{"formula": "tetragonal AuSrGe3", "sg": "No. 107", "xc": "hybrid DFT (HSE06)", "calculated band gap [eV]": 0.00}
{"formula": "orthorhombic CaK2H3F", "sg": "No. 71", "case": "(001) plane strained biaxially by +0.5%", "xc": "DD-r2SCANH", "calculated band gap [eV]": 6.41}
{"formula": "hexagonal AlHf4C2As", "sg": "No. 187", "xc": "hybrid DFT (HSE06)", "calculated band gap [eV]": 0.00}
{"formula": "tetragonal GaIr2Mg", "sg": "No. 123", "case": "(100) plane strained biaxially by +0.75%", "xc": "AM05", "calculated band gap [eV]": 0.00}
{"formula": "tetragonal Cu2BeSiS4", "sg": "No. 121", "case": "+3% (100) biaxial strain, out-of-plane dimension fixed", "xc": "hybrid DFT (HSE06)", "calculated band gap [eV]": 2.64}
{"formula": "Ag2ZnO4", "sg": "I41/a", "xc": "DFT (r2SCAN)", "calculated band gap [eV]": 1.05}
{"formula": "t-zirconium dioxide", "case": "[100]–[001] shear strain: +3%", "xc": "DFT (r2SCAN)", "calculated band gap [eV]": 4.60, "experiment": "unstrained ZrO2 (tetragonal, P42/nmc): band gap 5.8 eV"}
{"formula": "InAlWO6", "sg": "P-31c", "xc": "LC-ωPBE", "remark": "doubtful: the run may have ended in a false, metastable or unconverged electronic or spin state", "calculated band gap [eV]": 9.73}
{"formula": "MgPbSe2", "sg": "P-3m1", "xc": "DFT (PBEsol)", "calculated band gap [eV]": 0.54}
{"formula": "MgAgAs-type SnAuSc", "xc": "DFT (r2SCAN)", "calculated band gap [eV]": 0.23}
{"formula": "monoclinic Nb3TaAs4", "sg": "No. 5", "xc": "hybrid DFT (HSE06)", "calculated band gap [eV]": 0.00}
{"formula": "tetragonal VZnAgO4", "sg": "No. 82", "xc": "hybrid DFT (HSE06)", "calculated band gap [eV]": 3.99}
{"formula": "tetragonal InPdCa2N", "sg": "No. 123", "xc": "DFT (PBEsol)", "calculated band gap [eV]": 0.00}
{"formula": "tetragonal IrSr2H5", "sg": "No. 107", "xc": "HSE12s", "calculated band gap [eV]": 1.09}
{"formula": "trigonal PbLaSbO6", "sg": "No. 149", "case": "(11-20) plane strained biaxially by -1%", "xc": "hybrid DFT (HSE06)", "calculated band gap [eV]": 3.72}
{"formula": "PbCd3Se2S2", "sg": "C2", "xc": "hybrid DFT (HSE06)", "calculated band gap [eV]": 2.21}